Formula; System; Functional; Remark; log10 reaction rate (s⁻¹ per free site, from gas, 1 Torr, 25 °C); log10 reaction rate (s⁻¹ per free site, from gas, 1 Torr, 250 °C); log10 reaction rate (s⁻¹ per free site, from gas, 1 Torr, 600 °C); log10 k (k in s⁻¹, reaction from the adsorbed state, 25 °C); log10 k (k in s⁻¹, reaction from the adsorbed state, 250 °C); log10 k (k in s⁻¹, reaction from the adsorbed state, 600 °C)
α-quartz SiO₂(10-10) with 7.6 × 10¹⁴ vicinal silanols cm⁻²; "etch step (*O)Si(OH)3 + H2O(g) → *OH + Si(OH)4(g) (H2O breaking the last Si-O back bond; once the site has reacted with 2 H2O), computational cell spanning 1.31 nm² in the surface plane"; transition-state theory on RPBE//r2SCAN+rVV10; "r2SCAN+rVV10 missed its lab check on barriers; this method's largest rise lies between other states"; -13.7; -6.9; -3.2; -7.3; 1.6; 6.3